Computed values

Mo [Im3̄m], Os on Mo's site at the 1/2⟨111⟩ edge dislocation, dislocation with b = 1/2⟨111⟩ lying along ⟨112⟩ in the (110) slip plane, defect–image distance 7.7 Å along the line
functional: DFT-PBEsol
distance from Os to its nearest atom (at the core): 2.47 Å
Löwdin charge of Os (at the core): 0.19 e
distance of its best site from the core's centre: 0.7 Å
excess Voronoi volume of its best site in the clean core: -3.3 %

O vacancy with added N near the amorphous Al₂O₃/amorphous InGaZn₄O₇ interface, a-InGaZn₄O₇ side of interface 1, d = 6.4 Å
functional: HISS
remark: one site in one model; includes a wider rearrangement of the stack; the same calculation in HSE06 missed its lab check
transition level above valence band of amorphous InGaZn4O7 (+3/+2): 1.65 eV
transition level above valence band of amorphous InGaZn4O7 (+2/+1): 1.91 eV
transition level above valence band of amorphous InGaZn4O7 (+2/-1): 1.95 eV
transition level above valence band of amorphous InGaZn4O7 (+1/-1): 1.98 eV

non-crystalline In–Ga–Zn oxide with [In]:[Ga]:[Zn] = 1:3:2, Ga atom (bonded to 4 O at 1.79 to 1.93 Å), undefected host, quenched structure no. 2
functional: LAK on r2SCAN geometries
remark: such values missed their lab check; a learned potential made the glass
quadrupole coupling C_Q of ⁷¹Ga: -22.2 MHz

sp²-hybridized amorphous BN, reaction B-N + NH3 → B-NH2 + H-N of one molecule with one B-N bond, at one 1.51 Å bond picked for a low transition state and for a low product, with the attacked B bonded to 3 N, and the leaving N to 3 B at angles of 105° and 135° to the bond, at the transition state
functional: r2SCAN+rVV10
remark: the glass is a bond-switching model; the highest of 2 saddles
imaginary wavenumber with the rest of the glass held still: 818 cm-1
distance from the attacked B to the leaving N: 2.83 Å
distance from the attacked B to the molecule's N: 1.47 Å
distance from the molecule's N to the transferred H: 1.21 Å
distance from the leaving N to the transferred H: 1.48 Å

reaction HCl* → Cl* + H* on Al-terminated θ-CuAl2(001) precovered with 9.6 Cl per nm², cell cross-section 1.46 nm^2
functional: RPBE//rev-vdW-DF2
remark: the surface itself rearranges; the layer has a lower arrangement that the search missed; may include a further rebuilding of the surface
activation barrier from the adsorbed reactant: 0.89 eV

Ge–O bond-breaking reaction between the F⁻ ion and GeH₃-OH under aqueous conditions, with 3 extra explicit water molecules and 1 M etchant, via an associative route
functional: LC-ωPBE-D3(BJ)/SMD//B3LYP-D4
remark: this method missed its lab check; no saddle was found, so a constrained structure stands in for it
Gibbs energy of the first transition state relative to the separated reactants (Ge-F forms, 25 °C): 50.0 kJ/mol
Gibbs energy of the second transition state relative to the separated reactants (Ge-O breaks and H transfer, 25 °C): 87.5 kJ/mol

β-Si3N4 [P63/m], Pt on Si's site, charge -3, spin 1/2, about C1 symmetry, nucleus: N with 2 Si at 1.66 to 1.67 Å and 1 Pt at 2.16 Å, 2.16 Å from the atom with the most spin
functional: hybrid DFT (HSE06)
isotropic ¹⁴N hyperfine coupling a: 63.3 MHz
axial ¹⁴N hyperfine coupling b (A∥ = a + 2b): 8.63 MHz
quadrupole coupling eQVzz/h of ¹⁴N: -2.50 MHz
field-gradient asymmetry η: 0.46
net spin on the atom (in its Voronoi cell): 0.180 electrons
net s spin on the atom (in its PAW sphere): 0.023 electrons

BHCl₂_ads on rhodium (211)
functional: optB88-vdW//rev-vdW-DF2
remark: the same calculation in rev-vdW-DF2 missed its lab check; some starts fell apart, so it may be short-lived
adsorption energy (negative if bound): -1.96 eV
formation energy (against HCl(g), BH3(g) and H2(g)): -3.75 eV

Co [P6₃/mmc], free-standing 0.49 nm thick (11-20) film, 4-layer slab at 300 K, current in the [11̄00] direction
functional: RPBE on rescaled PBEsol geometries
remark: not checked against measurements
ballistic conductance per width (Fermi level shifted by -0.2 eV): 6.56 G₀/nm
ballistic conductance per width (Fermi level shifted by -0.1 eV): 6.57 G₀/nm
ballistic conductance per width (Fermi level shifted by +0.1 eV): 7.67 G₀/nm
ballistic conductance per width (Fermi level shifted by +0.2 eV): 6.94 G₀/nm

dimerized Ge(100)-(2×1), θ(H) = 1 ML, one H on every dimer atom, reaction Ge-H* + TiCl4 → Ge-TiCl3* + HCl (ligand exchange on a hydrogen-ended surface), periodic surface cell, 1.28 nm²
functional: r2SCAN+rVV10
remark: not checked against measurements
adsorption energy before reaction (negative if bound): -0.43 eV
reaction energy (from the separated reactants to the separated products): 0.81 eV
reaction energy (from the separated reactants to the adsorbed products, before desorption): 0.60 eV
desorption energy of the gaseous product: 0.21 eV

WSi₂ [I4/mmm], free-standing 1.65 nm diameter [100] nanowire, 51 atoms per unit cell, composition W₁₇Si₃₄, T = 300 K, transport along the wire axis
functional: RPBE on rescaled r2SCAN geometries
remark: not checked against measurements; functionals differ widely on its moments; the k-mesh may miscount a channel
ballistic conductance (Fermi level shifted by -0.2 eV): 11.0 G₀
ballistic conductance (Fermi level shifted by -0.1 eV): 11.1 G₀
ballistic conductance (Fermi level shifted by +0.1 eV): 5.99 G₀
ballistic conductance (Fermi level shifted by +0.2 eV): 7.11 G₀

decomposition of adsorbed Ta(NH₂)F₂ to adsorbed Ta(NH₂)F and adsorbed F on the nitrogen-terminated (101̄1) face of ε-TaN
functional: r2SCAN+rVV10//rev-vdW-DF2
remark: this method puts whole depositions too far uphill
reaction energy (each species adsorbed separately): -0.27 eV

InGaZnO₄ [P2/m], Sn replacing Ga next to a vacant O site, with an ordered cation distribution, O site with local environment 2 Ga + 2 Zn, mean neighbour distance 1.99 Å, net spin moment 0 μB when the charge is +3 and 1 μB when it is +2, in a metastable geometry when it is +3
functional: DD-r2SCAN
remark: one charge is never the lowest (negative U); the pair isn't bound at some charges; such values missed their lab check
emission width at 0 K (electron capture at charge +3): 0.45 eV

zinc-doped HfO₂ in the polar Pca2_1 phase, Zn on 9.38% of cation sites with compensating V_O on 4.69% of O sites, stress-free, Hf₂₉Zn₃O₆₁ SQS supercell, one configuration
functional: r2SCAN+rVV10
volume per cation site: 32.85 Å³
mean polar displacement of the anions from their fluorite sites: 0.234 Å

O on Sb's site in free-standing monolayer antimonene (buckled honeycomb)
functional: hybrid DFT (HSE06)
remark: such values missed their lab check
transition level above valence band (0/-1): 1.34 eV
transition level below conduction band (0/-1): 0.46 eV
transition level relative to the vacuum level (0/-1): -3.90 eV

[Fe(H₂O)₆]³⁺(aq) + CHO₂⁻(aq) ⇌ [Fe(CH₂O₂)(OH)(H₂O)₄]²⁺(aq) + H₂O, ligand, in any protonation state: formate
functional: LC-ωPBE-D3(BJ)/SMD//B3LYP-D4 with no outer waters
remark: the same calculation in ωB97M-V/SMD missed its lab check; the method's mean absolute error on like measurements is 8.8 log units
log10 of the binding constant at 25 °C: 12.6

rhombohedral BiAlO₃ [R3c]
functional: DD-PBE0 on r2SCAN+rVV10 geometries
calculated band gap: 4.12 eV

vacuum-separated Hf₀.₅Zr₀.₅O₂ (101) slab containing 8 cation planes and constructed from the nonpolar orthorhombic structure (space group Pbcn), hkl relative to a 4.9 Å × 5.7 Å × 5.2 Å cell, alternating Hf and Zr cation planes, unpassivated
functional: r2SCAN+rVV10
remark: not checked against measurements; it may have no barrier to the lower form; only metastable
spacing between cation layers 7 and 8 (counted from the face with the higher vacuum level): 1.197 Å

Ir [Fm3̄m], kink in the B step (close-packed, with a triangular microfacet) on the (111) surface, modeled as a stepped and kinked (13 15 7) surface, not reconstructed, inter-kink distance = 9.5 Å, terrace width = 7.8 Å
functional: LDA on rescaled PBEsol geometries
remark: the same calculation in r2SCAN+rVV10 missed its lab check; not converged with the slab's thickness or the k-mesh
kink formation energy: 365 meV
mean distance between thermal kinks (estimated at 25 °C for independent kinks): 200000 nm
mean distance between thermal kinks (estimated at 200 °C for independent kinks): 1000 nm
mean distance between thermal kinks (estimated at 400 °C for independent kinks): 74 nm

C [Fd-3m], interstitial W, neutral, 1e20 defects/cm³
functional: PBEsol (partly with r2SCAN force constants) + T-matrix and Boltzmann transport
remark: the same calculation in r2SCAN missed its lab check; from a small supercell, whose images affect the defect strongly
mean phonon-defect scattering rate from the force-constant change alone (4 THz): 0.46 ns⁻¹
mean phonon-defect scattering rate from the force-constant change alone (6 THz): 2.4 ns⁻¹
mean phonon-defect scattering rate from the force-constant change alone (8 THz): 8.1 ns⁻¹
mean phonon-defect scattering rate from the force-constant change alone (12 THz): 67 ns⁻¹
mean phonon-defect scattering rate from the force-constant change alone (16 THz): 200 ns⁻¹
mean phonon-defect scattering rate from the force-constant change alone (24 THz): 150 ns⁻¹

regular zinc-oxygen bond near the interface of amorphous HfO₂ on amorphous InGaZn₄O₇, 0.2 Å into the amorphous HfO2 from interface 1, total charge 0, reaction: among the atoms of Zn-O + H2O, a step that breaks O-Hf and O-H and forms Ga-O, Zn-O, Zn-O, O-Hf and O-H
functional: DFT (r2SCAN)
remark: one path at one site in one model; not checked against measurements
energy of the initial state relative to the neutral site alone and H2O in the gas: -0.26 eV

surface reaction SiH₃F* → SiH₂F* + H* on the Si-terminated MnP-type RhSi(011) surface (axes b < a < c)
functional: harmonic transition-state theory on r2SCAN+rVV10//rev-vdW-DF2
remark: the same calculation in rev-vdW-DF2 missed its lab check on barriers; no saddle was found on the path
log10 of the forward rate constant in s⁻¹ (200 °C): 9.5
log10 of the forward rate constant in s⁻¹ (300 °C): 10.5
log10 of the forward rate constant in s⁻¹ (400 °C): 11.2
log10 of the backward rate constant in s⁻¹ (300 °C, per site at unit coverages): 2.9
log10 of the reaction probability per collision from the gas (300 °C): 0.0

rutile SnO₂ [P4₂/mnm], vacant O site next to a H interstitial defect, lowest-energy structure taken separately for each charge
functional: DFT (r2SCAN)
remark: the pair may not be bound; not checked against measurements
lowest principal value of the elastic dipole (positive if it expands the crystal) (charge +3, Fermi level at the valence band top): -0.8 eV
middle principal value of the elastic dipole (positive if it expands the crystal) (charge +3, Fermi level at the valence band top): 7.2 eV
highest principal value of the elastic dipole (positive if it expands the crystal) (charge +3, Fermi level at the valence band top): 11.1 eV

a Ti vacancy in a stack of monoclinic HfO2(010) between TiN(001) electrodes, in the electrode's outer plane at interface 1, at a site bonded to 5 N + 1 O, 9.4×10¹³ per cm²
functional: hybrid DFT (HSE06)
remark: one site in one model; a hybrid's energy for a metal is a doubtful reference; not checked against measurements
formation energy at the electrode's Fermi level (against hcp Ti): 4.06 eV